Calculated properties

rhombohedral H6Li4Os (R-3c) / r2SCAN meta-GGA / lattice constant a 8.171 Å / lattice constant c 10.02 Å
(11-20) rhombohedral Co3Fe surface (R-3m), 4.9-Å-thick slab / HSE06 hybrid DFT / net magnetic moment 2.25 μB per atom